First-principles data

- 4H-SiC in P63mc, Pt on Si's site, 4H polytype, charge -1, spin 3/2, on the hexagonal site of Si, about C3v symmetry, nucleus: C with 3 Si at 1.84 Å and 1 Pt at 2.09 Å, 2.09 Å from the atom with the most spin: r²SCAN on HSE06 geometries (remark: in a test radical the isotropic part was over 25% off the all-electron value) ¹³C isotropic hyperfine parameter a_iso 17.9 MHz, ¹³C anisotropic hyperfine parameter b (A∥ = a + 2b) 6.41 MHz
- C in Fd-3m, Ag on C's site, charge -2, spin 1/2, about Cs symmetry, nucleus: C with 4 C at 1.52 to 1.55 Å, 5.34 Å from the atom with the most spin, mean of 2 alike: DD-PBE0 on HSE06 geometries ¹³C isotropic hyperfine parameter a_iso 20.4 MHz, ¹³C anisotropic hyperfine parameter b (A∥ = a + 2b) 1.69 MHz, spin-up minus spin-down electron count in the atom's Voronoi cell 0.014 electrons